adsorbate-free α-MoO3(010), ligand transfer O* + SF4 → O-SF3* + F*, which hands F to a top Mo atom (originally bonded to 6 O), periodic surface cell, 1.29 nm² in area
functional: r²SCAN+rVV10
remark: the slab may be too thin
bond length of the newly formed F–Mo bond in the product state: 1.96 Å
bond length of the newly formed S–O bond in the product state: 1.88 Å